According to HISS, the (100) surface of InMnF3 (space group C2/m) (21.6 Å film) (remark: not the ground state) has an ionization energy of 6.13 eV.